* LaCoB3O7 [Cmme]: r2SCAN+U magnitude of the Co quadrupole coupling constant 103 MHz, maximum cobalt nuclear quadrupole resonance (NQR) frequency 20.2 MHz
* SrFe3(P2O7)2 [P21/c]: r2SCAN+U elastic tensor component C44 53.5 GPa, elastic tensor component C55 54.1 GPa, elastic tensor component C66 48.7 GPa, elastic tensor component C15 -0.6 GPa, elastic tensor component C25 10.0 GPa, elastic tensor component C35 10.4 GPa
* KTlCr2O8 [P-3]: DFT-r2SCAN volume per atom 15.6 Å3/atom
* nickel zirconium sulfide Ni3ZrS3 [R-3, rhombohedral]: DFT-r2SCAN ρ × λ (worst axis) 124 ×10⁻¹⁶ Ω m²
* ordered K0.5Na0.5NbO3 [Pm, monoclinic]: r2SCAN + SOC hole-band spin splitting 0.00 meV, spin splitting ΔCB 0.00 meV
* LaSc2Co9 intermetallic [R-3m, rhombohedral]: DFT-r2SCAN number of electrons in occupied 5d states per La atom 2.7, occupied La 5d band centre relative to EF -2.95 eV, number of electrons in occupied 4f states per La atom 0.3, occupied La 4f band centre relative to EF -1.97 eV, number of electrons in occupied 3d states per Sc atom 1.9, occupied Sc 3d band centre relative to EF -2.23 eV
* Nb4AuIn [Cmmm]: DFT-r2SCAN number of electrons in occupied 4d states per Nb atom 4.2, occupied Nb 4d band centre relative to EF -1.94 eV, number of electrons in occupied 5d states per Au atom 9.5, occupied Au 5d band centre relative to EF -5.45 eV, number of electrons in occupied 5s states per In atom 1.1, occupied In 5s band centre relative to EF -6.45 eV
* La2MgNiBi intermetallic [P4/mmm, tetragonal]: r2SCAN+rVV10 CIELAB lightness L* 76, color coordinate a* -1, CIELAB b* 0.00, chroma in the CIE L*a*b* colour space 1
* plutonium silicide Pu5Si3 [I4/mcm, tetragonal]: DFT-r2SCAN smallest plutonium–plutonium separation d_min 2.78 Å, smallest silicon–silicon separation d_min 2.78 Å, closest Pu–Si contact distance 2.95 Å
* strontium gold silicide SrAuSi [P2_13, cubic]: DFT-r2SCAN CIELAB lightness L* 72, color coordinate a* 0.00, CIELAB b* 1, chroma in the CIE L*a*b* colour space 1
* yttrium gallium germanide Y2GaGe [Amm2, orthorhombic]: DFT-r2SCAN principal EFG component Vzz at the Ga site -5.54 ×10²¹ V/m², gallium electric field gradient (EFG) asymmetry parameter 0.82, magnitude of the Ga quadrupole coupling constant 22.9 MHz, maximum gallium nuclear quadrupole resonance (NQR) frequency 12.7 MHz, principal EFG component Vzz at the Ge site -5.66 ×10²¹ V/m², germanium electric field gradient (EFG) asymmetry parameter 0.26
* C13H10O3S4 [P-1, triclinic]: r2SCAN+rVV10 ΔEf -0.06 eV/atom
* LiBa2Al(CN2)4 [P2_12_12_1, orthorhombic]: DFT-r2SCAN compression modulus 46 GPa
* Ca3Zn2Ga3 intermetallic [Cmcm, orthorhombic]: DFT-r2SCAN compression modulus 51 GPa
* Ca2PtAu3Al4 [P-4m2]: DFT-r2SCAN closest Au–Al contact distance 2.52 Å, closest Pt–Al contact distance 2.52 Å, closest Ca–Au contact distance 3.31 Å
* inverse perovskite La3InN: r2SCAN+rVV10 compression modulus 72 GPa
* Mg4Pt2Cu [R-3m]: DFT-r2SCAN ρ × λ (worst axis) 16.3 ×10⁻¹⁶ Ω m²
* cubic NbC: DFT-r2SCAN unscreened Drude plasma frequency ħω_p 7.66 eV, ħω of the lowest plasmon 17.87 eV, plasmonic FOM (−Re ε/Im ε) at 633 nm 0.20, solar energy absorption of an opaque layer 38 %, VLT (10 nm film) 41 %, average interband dielectric loss factor ε″ over the 800–2500 nm band 14
* YSc2Al9 [P4/mmm]: DFT-r2SCAN principal EFG component Vzz at the Y site 1.99 ×10²¹ V/m², yttrium electric field gradient (EFG) asymmetry parameter 0.00, principal EFG component Vzz at the Sc site -0.40 ×10²¹ V/m², scandium electric field gradient (EFG) asymmetry parameter 0.00, magnitude of the Sc quadrupole coupling constant 2.10 MHz, maximum scandium nuclear quadrupole resonance (NQR) frequency 0.451 MHz
* CaSc5 intermetallic [Cm, monoclinic]: DFT-r2SCAN (remark: metallic, and in good metals electrons carry most of the heat) bulk/shear modulus ratio 1.58, vl 5.60 km/s, transverse speed of sound 3.28 km/s, average sound velocity 3.64 km/s, Debye temperature 361 K, κph,min 0.75 W/mK
* TiW2 [I4/mmm]: DFT-r2SCAN N(EF) 0.97 per eV per atom
* BaSr9Ca4 intermetallic [P6_3/mmc, hexagonal]: DFT-r2SCAN maximum spin moment within an atomic sphere 0.59 μ_B
* LiCr2TaO6 [R3]: r2SCAN+U ΔEf -2.64 eV/atom
* bismuth copper oxide Bi2CuO4 [I4cm, tetragonal]: r2SCAN+U number of electrons in occupied 6s states per Bi atom 1.7, bismuth 6s band centre (filled states only, valence band top at zero) -8.87 eV, number of electrons in occupied 6p states per Bi atom 1.5, bismuth 6p band centre (filled states only, valence band top at zero) -3.51 eV, number of electrons in occupied 3d states per Cu atom 9.2, copper 3d band centre (filled states only, valence band top at zero) -3.71 eV